DFT results

optB88-vdW//rev-vdW-DF2 gives a (110) slab of cubic Mo3Si (space group Pm-3n) (outer planes as cut: Mo2/Mo2/Mo2/Si2 at depths of 0.0/0.9/1.7/2.6 Å) (remark: not checked against measurements) a surface energy (at mid-range chemical potentials) of 3.41 J/m2. DFT-PBEsol gives a (221) slab of Al3Sc (L12 structure, unreconstructed, vicinal to (111), second lowest-energy edge termination in PBEsol at midway chemical potentials, whose least coordinated atom is Al with 7 neighbours, with 0.33 fewer Sc atoms per period than the crystal and its terraces would have) (remark: not checked against measurements) a surface energy (chemical potentials midway between the pure elements' limits) of 1.57 J/m2. LDA on r2SCAN+rVV10 geometries predicts that a free-standing HfO2 slab (parent phase: polar orthorhombic Pca21, orientation: (001), cation layers: 6) (c-axis polarization, 1×2 surface periodicity, positive face gaining and negative face losing 1 O²⁻ per 52 Å²) (remark: not checked against measurements) has a surface energy (mean of both faces) of 2.22 J/m2, an energy relative to the bulk monoclinic (P21/c) phase of 654.4 meV per cation, an energy of the crystal that it was cut from relative to the bulk monoclinic (P21/c) phase of 48.6 meV per cation and a vacuum level at the polarization's positive face minus that at its negative face of -0.49 eV. r2SCAN on r2SCAN+rVV10 geometries predicts that a free-standing (010) film of 3 cation layers cut from monoclinic (P21/c) ZrO2 (bare) (remark: not checked against measurements; it may have no barrier to the lower form; only metastable) has a surface energy (mean of both faces) of 2.05 J/m2, an energy relative to the bulk monoclinic (P21/c) phase of 1141.2 meV per cation and a magnitude of the difference between its faces' vacuum levels of 0.00 eV.